Simulation summary

Calculations on Au2Pt3 (P-3m1) (+1% isotropic strain within the (11-20) plane) with r2SCAN+rVV10 yield a mean density of states in a window of roughly ±0.2 eV centred on EF of 0.883 states/eV per atom.
Calculations on Ga3Co2Mn (P4/mmm) (-3.6% isotropic strain within the (110) plane) with r²SCAN yield a mean density of states in a window of roughly ±0.2 eV centred on EF of 0.361 states/eV per atom, a near-EF spin polarization of -14.29 %, a highest spin magnetic moment among all atomic sites of 3.043 μ_B, an energy difference ΔE with respect to the unstrained lattice of 29.24 meV atom⁻¹ and an average in-plane stress (σxx + σyy)/2 (tensile > 0) of -11.40 GPa.